First-principles data

As₂LaZr [R3̄m, #166] by r²SCAN -> plasma frequency 4.23 eV, root-mean-square Fermi velocity 6.14 ×10⁵ m/s, electrical resistivity times electron MFP 17.6 ×10⁻¹⁶ Ω m², ωp,min 4.08 eV, ħω_p (max) 4.30 eV, resistivity–mean free path product along the best axis 17.2 ×10⁻¹⁶ Ω m²
GaSc₈Sn₂ [C2/m, #12] by r²SCAN -> plasma frequency 1.58 eV, root-mean-square Fermi velocity 1.60 ×10⁵ m/s, electrical resistivity times electron MFP 34.9 ×10⁻¹⁶ Ω m², ωp,min 1.38 eV, ħω_p (max) 1.76 eV, resistivity–mean free path product along the best axis 28.7 ×10⁻¹⁶ Ω m²
As₂La₂Mg [P4/mbm, #127] by r2SCAN+rVV10 -> plasma frequency 1.56 eV, root-mean-square Fermi velocity 4.53 ×10⁵ m/s, electrical resistivity times electron MFP 95.9 ×10⁻¹⁶ Ω m², ωp,min 1.52 eV, ħω_p (max) 1.63 eV, resistivity–mean free path product along the best axis 86.1 ×10⁻¹⁶ Ω m²
Al₂Cu₅Mn [P4/mmm, #123] by r²SCAN -> plasma frequency 5.60 eV, root-mean-square Fermi velocity 7.62 ×10⁵ m/s, electrical resistivity times electron MFP 12.8 ×10⁻¹⁶ Ω m², ωp,min 3.89 eV, ħω_p (max) 6.29 eV, resistivity–mean free path product along the best axis 10.2 ×10⁻¹⁶ Ω m²